Simulation summary

O₆PbSi₂Sr (P4/mmm) | r2SCAN | hole effective mass mh* harmonically averaged over directions 0.694 mₑ